Simulation summary

Within DFT-HSE06, the Mo_In-Va_In associate in c-In2O3 (charge +1, spin 1/2, on the In site with 6 O at a mean 2.18 Å and the In site with 6 O at a mean 2.19 Å, about C1 symmetry, nucleus: Mo with 6 O at 1.75 to 2.20 Å, part of the defect, 5.45 Å from the atom with the most spin) (remark: transition-metal guests' couplings missed their lab check; this charge is never the stable one) is found to have a ⁹⁵Mo Fermi contact coupling of 0.01 MHz and an anisotropic ⁹⁵Mo hyperfine constant b (A∥ = a + 2b) of -0.03 MHz.
A Mo_Zr center in monoclinic ZrO2 (P21/c, No. 14) (charge -1, spin 3/2, about C1 symmetry, nucleus: Mo with 6 O at 2.03 to 2.25 Å, part of the defect and with the most spin) was studied in r2SCAN on HSE06 geometries (remark: transition-metal guests' couplings missed their lab check; the orbital term is left out, and may be large), where its ⁹⁵Mo Fermi contact coupling equals 87.8 MHz and its anisotropic ⁹⁵Mo hyperfine constant b (A∥ = a + 2b) equals -1.78 MHz.
Within DFT-HSE06, Mo on Ti's site in rutile TiO2 (P42/mnm) (charge -1, spin 3/2, about D2h symmetry, nucleus: Mo with 6 O at 2.05 to 2.06 Å, part of the defect and with the most spin) (remark: transition-metal guests' couplings missed their lab check; the orbital term is left out, and may be large) is found to have a ⁹⁵Mo Fermi contact coupling of 78.6 MHz and an anisotropic ⁹⁵Mo hyperfine constant b (A∥ = a + 2b) of 1.15 MHz.